DFT results

PBEsol ΔSCF on r2SCAN+rVV10 geometries run on hydroxylated α-cristobalite SiO2(101) (single silanols, 4.9 OH/nm²), N atom (in a molecule with no bond to the surface; bonded to C and N; accepting an H bond from O) of intact adsorbed 1,2,4-triazole, coverage = 0.61/nm2 (remark: its lab check passed, but had no case like this) finished: N 1s binding energy (referenced to the vacuum level of the adsorbate-free surface, calibrated to one measured line) = 406.24 eV
LAK ΔSCF on r2SCAN geometries run on amorphous Al2O3 between TiN(001) electrodes with 5.2 more O per nm², N atom (bonded to 6 Ti at 2.07 to 2.42 Å; 2.2 Å into the electrode from the electrode's outer plane) in a stack (remark: atoms' shifts narrowly missed their lab check; one small model of the interface; the stack has a lower, rebuilt form) finished: BE(N 1s) from the Fermi level after calibration against a single measured line = 396.84 eV, relative N 1s binding energy (mean line inside the electrode set to zero) = -0.40 eV
HSE06 ΔSCF on r2SCAN+rVV10 geometries run on β-Si3N4(0001) with 6.0 NH2 and 6.0 NH per nm², surface N atom (bonded to 2 Si, and to Hf of the adsorbate; 1.5 Å below the adsorbate-free surface's top heavy atom) beside the adsorbed product of the step N-H* + HfI4 → N-HfI3* + HI, coverage 0.67 per nm² (remark: its lab check passed, but had no case like this; the product may have lower forms) finished: N 1s binding energy (referenced to the vacuum level of the adsorbate-free surface, calibrated to one measured line) = 399.95 eV, N 1s binding energy shift relative to the substrate peak = -0.49 eV
RPBE ΔSCF on r2SCAN+rVV10 geometries run on O(2×2)/Ru(0001) surface with hcp-site O at 1/4 ML coverage, N atom (bonded to 3 C, and to Ru of the surface) of intact adsorbed NMe3, coverage = 0.99/nm2 (remark: its lab check passed, but had no case like this) finished: N 1s core-electron binding energy (CEBE) from E_F on a scale anchored to one measured line = 399.81 eV
HSE06 ΔSCF on r2SCAN+rVV10 geometries run on amorphous Al2O3 with 7.2 OH per nm², N atom (bonded to N and C, and to Al of the surface) of intact adsorbed benzotriazole, coverage 0.90 per nm² (remark: its lab check passed, but had no case like this; one small patch, and a learned potential made the glass; the surface is metastable, as it has a lower form) finished: N 1s binding energy (referenced to the vacuum level of the adsorbate-free surface, calibrated to one measured line) = 405.59 eV
r2SCAN ΔSCF on r2SCAN+rVV10 geometries run on bare Si(100), with buckled dimers (p(2×2)), N atom (bonded to 2 C and Ta; one of 3 alike) of intact adsorbed Ta(NMe2)5, coverage 0.85 per nm² (remark: its lab check passed, but had no case like this; partly dissociated, with a bond stretched by over 18%; at best metastable, as a reacted form is lower; less sure, as electrons probably drifted into a level that the hole pulls down) finished: N 1s binding energy (referenced to the vacuum level of the adsorbate-free surface, calibrated to one measured line) = 404.82 eV
r2SCAN ΔSCF on r2SCAN+rVV10 geometries run on clean (100)-oriented TiN surface, N atom (bonded to 3 C, and to Ti of the surface) of intact adsorbed NEt3, coverage = 0.86/nm2 (remark: its lab check passed, but had no case like this; the hole is probably overscreened in this small cell) finished: N 1s core-electron binding energy (CEBE) from E_F on a scale anchored to one measured line = 401.03 eV, N 1s binding energy shift relative to the substrate peak = 3.81 eV, core-hole screening contribution to the N 1s BE shift relative to the substrate signal = 1.81 eV
r2SCAN ΔSCF on r2SCAN+rVV10 geometries run on surface-hydroxylated m-HfO2(001) (7.6 OH_br/nm²), N atom (in C6H18N3Sn; bonded to 2 C and Sn; one of 2 alike) of the adsorbed product of the step O-H* + Sn(NMe2)4 → O-Sn(NMe2)3* + HNMe2, coverage = 0.95/nm2 (remark: its lab check passed, but had no case like this; the product may have lower forms) finished: N 1s binding energy (referenced to the vacuum level of the adsorbate-free surface, calibrated to one measured line) = 402.39 eV